* amorphous InGaZnO4 of low density (5.53 g/cm³), O atom (bonded to 1 In, 1 Ga and 1 Zn; 2.63 Å from the defect) at interstitial H (charge -1; as H on metal; nearest metals Ga at 1.5 Å, Ga at 2.5 Å, Zn at 2.8 Å, Ga at 3.3 Å and Ga at 3.4 Å): r2SCAN meta-GGA (remark: not checked against measurements; a learned potential made the glass; usually not the lowest form at this charge; includes a lasting rearrangement of the glass; without the cell's charged background, about 0.2 eV higher per unit of positive charge; with the core hole its sign may differ) initial-state contribution to the O 1s binding energy shift from the average over O atoms in the defect-free film -0.34 eV, O 1s BE shift (initial state only, same atom, defective minus pristine) 0.05 eV